ordered GaTe0.5Se0.5(0001) (P63mc) by r2SCAN+rVV10 => surface energy σ 0.1 J m⁻²
chalcopyrite GaLiTe2(110) by r2SCAN+rVV10 => surface energy σ 0.4 J m⁻²
CuGaAl (F-43m), (100) surface by DFT (r2SCAN) => surface energy σ 1.5 J m⁻²
Be2PN3(13-3) (Cc) by DFT (r2SCAN) (remark: may be polar) => surface energy σ 2.5 J m⁻²
MnVSi4(11-21) (P6422), spin polarization neglected by DFT (r2SCAN) (remark: may be polar) => surface energy σ 2.1 J m⁻²
Al2SiSe(110) (Pna21) by DFT (r2SCAN) (remark: may be polar) => surface energy σ 0.7 J m⁻²
Ti3H(0001) (R3m) by DFT (r2SCAN) => surface energy σ 1.0 J m⁻²
AlCsSb4(001) (Pnma) by DFT (r2SCAN) (remark: may be polar) => surface energy σ 0.4 J m⁻²
Cu3O4(011) (P-1) by r2SCAN+U+rVV10 => surface energy σ 1.1 J m⁻²
Ir7Mg4Si6(110) (Im-3m) by DFT (r2SCAN) => surface energy σ 1.7 J m⁻²
Pd3B2 (Ia-3), (211) surface by DFT (r2SCAN) => surface energy σ 1.3 J m⁻²
SnAl2Zr(001) (I4/mmm) by DFT (r2SCAN) => surface energy σ 1.2 J m⁻²